Simulation summary

| formula | space group | functional | E_form [eV per atom] |
|---|---|---|---|
| LiAgZnGeO4 | Pc | HSE06 | -1.50 |